First-principles data

compound  case  theory  remark  log10(θ) at adsorption-desorption equilibrium for the intact molecule, 250 °C, reactions ignored
bare (111) face of copper  tricarbonyl(trimethylenemethane)ruthenium adsorbed on a full inhibitor layer of 1,2,4-triazole (bound by triazole → C2H2N3* + ½ H2; 5.4 per nm²), less one molecule per cell,, 1.48 nm² cell, gas at 10 Pa  transition-state theory on rev-vdW-DF2//r2SCAN+rVV10  not checked against measurements; the inhibitors move aside, over an unknown barrier; with estimated vibrations  -10.3